Calculated properties

BrRhTe, oxygen substitutional on bromine in a sheet, substitution level 1/12 by r²SCAN -> ionization potential 5.6 eV
orthorhombic AsCaMgSbSr(100) in Cmc2₁, 9.0-Å-thick slab by r²SCAN -> ionization potential 3.8 eV
KAgC2 in P4/mmm, (110) surface, 12.0 Å film by HSE06 -> ionization potential 5.9 eV
orthorhombic AlIn₂P₃(110) in Cmc2₁, 4.0-Å-thick slab by r²SCAN+rVV10 -> ionization potential 5.9 eV
monoclinic LaTe₃Zr(110) in C2/m, 7.8-Å-thick slab by HSE06 -> ionization potential 4.7 eV
MnTa2F12 in P-1, sheet, 1 layer by SOGGA -> ionization potential 6.8 eV
GaInAs2 in Pmc21, (110) surface, 10.7 Å film by optB88-vdW -> ionization potential 5.0 eV
tetragonal GeLi₂RaSe₄(100) in I-42m, 3.5-Å-thick slab by HSE06 -> ionization potential 6.1 eV
orthorhombic H₆PtSr₂(110) in Cmce, 10.2-Å-thick slab by rev-vdW-DF2 -> ionization potential 4.2 eV
tetragonal GdRbTe₄(100) in P4/nbm, 6.8-Å-thick slab by HSEsol -> ionization potential 5.3 eV
monoclinic AgInMg₂S₄(010) in Cm, 10.1-Å-thick slab by PBEsol -> ionization potential 5.5 eV
LuCuO3 in Pnma, (100) surface, 9.1 Å film by r²SCAN -> ionization potential 6.2 eV
orthorhombic CaFHO(100) in Pmn2₁, 10.6-Å-thick slab by PBEsol+D3(BJ) -> ionization potential 5.8 eV
monoclinic Cl₄Cs₂O₂Pu(001) in C2/m, 5.9-Å-thick slab by HSE06 -> ionization potential 7.6 eV
BiSb₃Se₄Te₂, sheet by r²SCAN -> ionization potential 5.8 eV
MgS2 in Pa-3, (001) surface, 12.1 Å film by TM -> ionization potential 5.6 eV
trigonal MgO₃Zn₂(10-10) in P-3m1, 7.8-Å-thick slab by HSE12s -> ionization potential 7.0 eV
perovskite YGaO3 in Pnma, (100) surface, 11.1 Å film by LDA -> ionization potential 6.6 eV
SiTe in Cmc21, sheet, 1 layer by r²SCAN+D3(BJ) -> ionization potential 4.6 eV
hexagonal BaCuSb(11-20) in P6₃/mmc, 6.8-Å-thick slab by HSE06 -> ionization potential 3.8 eV
rhombohedral AuClCsRb(11-20) in R3m, 14.4-Å-thick slab by PBEsol -> ionization potential 4.6 eV
orthorhombic BaBr₃Rb(100) in Pmmn, 9.8-Å-thick slab by PBEsol+D3(BJ) -> ionization potential 5.4 eV
tetragonal NbO₄Ru(110) in I4₁md, 9.6-Å-thick slab by HISS -> ionization potential 8.1 eV
Rb2PdH2 in I4/mmm, (001) surface, 19.0 Å film by AM05 -> ionization potential 1.5 eV
orthorhombic As₂GaIn₄Sb₃(100) in Imm2, 8.9-Å-thick slab by PBEsol -> ionization potential 4.6 eV
LaBrI2 in Cmcm, sheet, 1 layer by rVV10 -> ionization potential 6.3 eV
monoclinic CdO₃Zn₂(010) in Cc, 10.1-Å-thick slab by r²SCAN -> ionization potential 5.7 eV
LiCNS in Pnma, (010) surface, 7.3 Å film by r²SCAN+D3(BJ)-ATM (remark: doubtful: the cells may differ in a second way, such as a distortion that only some of them made, so their differences needn't come from the stated change) -> ionization potential 6.6 eV
tetragonal As₂Ga₅PSb₂(100) in I-4m2, 8.2-Å-thick slab by HSEsol -> ionization potential 5.1 eV
monoclinic CsNaS₂Zn(001) in C2/c, 8.2-Å-thick slab by mTASK -> ionization potential 4.2 eV
hexagonal Cd₃S₂Se(10-10) in P6₃mc, 10.9-Å-thick slab by HLE16 -> ionization potential 7.1 eV
S₇SeZr₄, sheet by PBEsol -> ionization potential 6.2 eV